Computed values

| crystal | case | functional | remark | result |
|---|---|---|---|---|
| I-covered Rh(100) at a coverage of 3.5 I atoms/nm², starting from the clean surface | removal of one surface atom as Rh(g), 1.15 nm² cell | RPBE//r²SCAN+rVV10 | not checked against measurements; an upper bound; r2SCAN+rVV10's magnetism here may be an artefact | ΔE_rem (minimum over sites found, any ligands supplied by the surface) 5.37 eV |
| (CH₃)₃CNH₂* dissociation to CH₃C(CH₂)(CH₃)NH₂* + H* on C₂H₅/Ru(0001) with 4.9 C₂H₅ species/nm² | 1.02 nm² cell | harmonic transition-state theory on optB88-vdW//rev-vdW-DF2 | the same calculation in rev-vdW-DF2 missed its lab check on clean surfaces' barriers; the layer has a lower arrangement that the search missed; the layer rearranges into a higher form than its reference, and a lower one may exist; the search may have missed a lower arrangement of the layer; any barrier to entering the layer is left out; may be too fast, as any rise to the separated fragments isn't counted | log10(sr) at 300 °C, with sr the reactive sticking coefficient without blocking by the layer -6.0 |